Computed values

formula  space group  functional  magnetization M [μB per atom]
Co3 Ga1 Pb2  P6/mmm, No. 191  r2SCAN  0.81